DFT results

[HSE] V_N–F complex near the Al2O3/GaN(0001) interface, 1.5 Å from the Al2O3/Ga-face GaN(0001) interface (interface 1), on the GaN side (remark: one site in one model; the defect moves or rebonds away from this site; includes a wider rearrangement of the stack; its depth differs with its charge; not checked against measurements): binding energy of F (positive for bound) referenced to the F interstitial 5.1 Å deep in GaN, E_F at the conduction-band minimum of GaN = 2.34 eV